Calculated properties

oxidation of the Si-Si bond in the silicon cluster model SiF3-SiH2F by H2O2 in aqueous solution, 3 further explicit waters, etchant at 1 mol/L, multistep oxidation / ωB97M-V/C-PCM//B3LYP-D4 (remark: this method missed its lab check) / ΔGPC relative to isolated reactants (T = 25 °C): -559.3 kJ/mol